Calculated properties

Q: What does r2SCAN+rVV10 give for ScB<sub>3</sub>O<sub>6</sub> (space group Ibam)?
A: The density is 3.26 g/cm³, the energy above competing phases is 71 meV/atom and the cohesive energy is 6.92 eV/atom.

Q: What does GGA-PBE give for Zn<sub>2</sub>CaSe<sub>3</sub> (space group Cmc2<sub>1</sub>)?
A: The volume is 27 Å³ per atom.

Task: estimate the PBEsol, harmonic result for PtNaH<sub>3</sub> (space group Pm-3m).
Answer: lowest optical phonon at Γ (negative if imaginary) by PBEsol 165 cm⁻¹, highest phonon at Γ without the LO shift by PBEsol 1351 cm⁻¹, lowest phonon among the waves that double the cell (negative if imaginary) by PBEsol 74 cm⁻¹, most imaginary phonon (negative, or 0 if there is none) by PBEsol 0 cm⁻¹, top of the phonon spectrum by PBEsol 1559 cm⁻¹ and mean phonon frequency by PBEsol 613 cm⁻¹

Q: What does r²SCAN give for GaCsO<sub>2</sub> (space group Cmc2<sub>1</sub>)?
A: The energy of formation is -2.0 eV per atom.